## HfSiO4 in I41/amd, B on Si's site next to La on Hf's site, charge 0, atom: O with 1 Si at 1.61 Å, 1 Hf at 2.16 Å and 1 La at 2.30 Å, 2.3 Å from the defect
r²SCAN results
ground-state q_Bader(O): -1.49 e
change in O Bader charge relative to the perfect crystal: -0.01 e